{"compound": "NaLiS2", "space_group": "I-4m2", "method": "HSE06", "remark": "doubtful: it includes the strain energy of another functional's geometry", "E_mix (ref. LiS and NaS, both I4/mmm) [meV/atom]": 56.43}